{"formula": "MoSi3C4", "sg": "P3m1, trigonal", "case": "point defect Sb_Si (site 3 of 3), substituted fraction x = 1/12", "xc": "LDA", "DOS near EF (about ±0.4 eV) [states/eV per atom]": 0.329}
{"formula": "TaRu2Al", "sg": "P4/mmm, tetragonal", "case": "point defect Ge_Al, 12.5% Ge-doped", "xc": "PBE", "remark": "doubtful", "DOS near EF (about ±0.4 eV) [states/eV per atom]": 0.345}
{"formula": "Ge9Sn", "sg": "R3m, rhombohedral", "xc": "PBEsol", "DOS near EF (about ±0.4 eV) [states/eV per atom]": 0.062}
{"formula": "MoCr3O8", "sg": "Pm, monoclinic", "case": "point defect N_O (site 1 of 8), 6.25% N-doped", "xc": "r2SCAN", "remark": "doubtful: the cells may differ in a second way, such as a distortion that only some of them made, so their differences needn't come from the stated change", "DOS near EF (about ±0.4 eV) [states/eV per atom]": 0.260, "spin polarization near the Fermi level [%]": 75.02, "net spin magnetic moment per cell [Bohr magnetons]": 13.09, "highest spin magnetic moment among all atomic sites [Bohr magnetons]": 2.104}
{"formula": "TiPd2PtSi3Ge", "sg": "Pm, monoclinic", "xc": "PBE", "DOS near EF (about ±0.4 eV) [states/eV per atom]": 0.528}
{"formula": "Al3N2P", "sg": "P3m1, trigonal", "xc": "AM05", "DOS near EF (about ±0.4 eV) [states/eV per atom]": 0.129, "Voigt–Reuss–Hill shear modulus [GPa]": 58.32, "isotropic Young's modulus in the Voigt–Reuss–Hill (VRH) scheme [GPa]": 151.2, "elastic stiffness c11 [GPa]": 197.6, "elastic stiffness c12 [GPa]": 57.01, "elastic stiffness c13 [GPa]": 82.96}
{"formula": "Ti4AlSi3", "sg": "I4/mmm, tetragonal", "xc": "PBE", "DOS near EF (about ±0.4 eV) [states/eV per atom]": 0.640}
{"formula": "ScHfZr3AlN2", "sg": "P3m1, trigonal", "xc": "PBEsol", "DOS near EF (about ±0.4 eV) [states/eV per atom]": 0.670, "mixing energy relative to ScHf4AlN2 and ScZr4AlN2 in the P-6m2 structure [meV atom⁻¹]": 2.135}
{"formula": "TaNb3N4", "sg": "Fmm2, orthorhombic", "case": "point defect B_N (next to 4 Nb and 2 Ta), 25% B-doped", "xc": "r2SCAN+rVV10", "DOS near EF (about ±0.4 eV) [states/eV per atom]": 0.501}
{"formula": "Ta2Si", "sg": "I4/mcm", "xc": "WC", "DOS near EF (about ±0.4 eV) [states/eV per atom]": 0.595}
{"formula": "nonacobalt octasulfide", "sg": "I4/mmm, tetragonal", "case": "neutral point defect Co_S (4-fold site), 34-atom host supercell", "xc": "PBE", "DOS near EF (about ±0.4 eV) [states/eV per atom]": 0.542, "spin polarization near the Fermi level [%]": 0.14, "net spin magnetic moment per cell [Bohr magnetons]": 5.395, "highest spin magnetic moment among all atomic sites [Bohr magnetons]": 2.011}
{"formula": "Pt4SSe6Te", "sg": "P3m1, trigonal", "case": "point defect Cl_Se (site 3 of 6), substituted fraction x = 1/24", "xc": "PBE+D3(BJ)", "DOS near EF (about ±0.4 eV) [states/eV per atom]": 0.304}
{"formula": "HfZrSe2Te2", "sg": "P2/m, monoclinic", "case": "neutral point defect Va_Zr, 24-atom host supercell", "xc": "PBE+D3(BJ)", "DOS near EF (about ±0.4 eV) [states/eV per atom]": 0.374}
{"formula": "L21-Ni2TiAl", "xc": "PBE", "DOS near EF (about ±0.4 eV) [states/eV per atom]": 0.768}
{"formula": "TaWMo2Se8", "sg": "Pmm2, orthorhombic", "xc": "GFN1-xTB (tight binding)", "DOS near EF (about ±0.4 eV) [states/eV per atom]": 0.311}
{"formula": "face-centered cubic platinum", "xc": "rSCAN", "remark": "doubtful", "DOS near EF (about ±0.4 eV) [states/eV per atom]": 1.468}
{"formula": "CuS2", "sg": "Pa-3", "xc": "LDA", "DOS near EF (about ±0.4 eV) [states/eV per atom]": 0.490}
{"formula": "AgPt", "sg": "P4/mmm", "xc": "LDA", "remark": "doubtful", "DOS near EF (about ±0.4 eV) [states/eV per atom]": 0.693}
{"formula": "cobalt(II,III) sulfide", "sg": "I41/amd, tetragonal", "xc": "PBE", "DOS near EF (about ±0.4 eV) [states/eV per atom]": 0.662}
{"formula": "W3MoN4", "sg": "Cm, monoclinic", "case": "point defect B_N (next to 6 W), substituted fraction x = 1/12", "xc": "PBEsol", "DOS near EF (about ±0.4 eV) [states/eV per atom]": 0.485}
{"formula": "MoSi4C5", "sg": "P3m1, trigonal", "case": "neutral point defect Va_C (site 5 of 5), 40-atom host supercell", "xc": "GFN1-xTB (tight binding)", "DOS near EF (about ±0.4 eV) [states/eV per atom]": 0.317}
{"formula": "HfZrC2", "sg": "R-3m", "case": "neutral Zr interstitial, 28-atom cell", "xc": "LDA", "DOS near EF (about ±0.4 eV) [states/eV per atom]": 0.247}
{"formula": "Cu3Al", "sg": "P21/m, monoclinic", "case": "point defect Zn_Al, 25% Zn-doped", "xc": "r2SCAN", "DOS near EF (about ±0.4 eV) [states/eV per atom]": 0.259}
{"formula": "PtCo2Si6", "sg": "Immm, orthorhombic", "xc": "r2SCAN", "DOS near EF (about ±0.4 eV) [states/eV per atom]": 0.258}
{"formula": "BaCaSb4", "sg": "Pm", "case": "neutral Sb vacancy (site 3 of 4), 24-atom cell", "xc": "revPBE+D3(BJ)", "DOS near EF (about ±0.4 eV) [states/eV per atom]": 0.298}
{"formula": "face-centered cubic gold", "xc": "rev-vdW-DF2", "DOS near EF (about ±0.4 eV) [states/eV per atom]": 0.319}
{"formula": "Y3Al2", "sg": "P42/mnm, tetragonal", "xc": "PBE", "DOS near EF (about ±0.4 eV) [states/eV per atom]": 1.191}
{"formula": "Ni3Sn2Sb2", "sg": "C2/m, monoclinic", "case": "point defect Si_Sb, with 10% silicon and -1% equibiaxial strain parallel to (001) in the ordered crystal's frame", "xc": "PBE", "DOS near EF (about ±0.4 eV) [states/eV per atom]": 0.438}
{"formula": "HfZr2TiN4", "sg": "P2/m, monoclinic", "case": "point defect S_N (next to 2 Hf, 1 Ti and 3 Zr), 12.5% S-doped", "xc": "optB86b-vdW", "DOS near EF (about ±0.4 eV) [states/eV per atom]": 0.340}
{"formula": "TiTa3C3", "sg": "R3m, rhombohedral", "xc": "PBE", "DOS near EF (about ±0.4 eV) [states/eV per atom]": 0.414}
{"formula": "In2BAs3", "sg": "P3m1", "case": "neutral In interstitial, under +3% of biaxial strain in the (0001) plane (on the ordered crystal's own axes), 24-atom cell", "xc": "PBE+D3(BJ)", "DOS near EF (about ±0.4 eV) [states/eV per atom]": 0.179}
{"formula": "C11b Hf2Cu", "case": "neutral point defect Hf_Cu, 27-atom host supercell", "xc": "r2SCAN", "DOS near EF (about ±0.4 eV) [states/eV per atom]": 0.765}